Formula  Symmetry  Case  expt.  Functional  Computed band gap [eV]
hexagonal ordered Si₀.₅Sn₀.₅(112̄0) surface  #194  slab thickness = 3.8 Å  -  GGA-PBEsol  0.00
monoclinic Ge₂SnSiO₈  #6  -  -  HSE06@PBE  3.61
C54 titanium digermanide(001) surface  #70  slab thickness = 4.4 Å  bulk TiGe2 (Fddd): band gap 0 eV (metallic, no gap)  GGA-PBE  0.00
Li2TaNbO6  R-3  (11-20) surface, 10.3 Å film  -  HSE06@PBE  5.06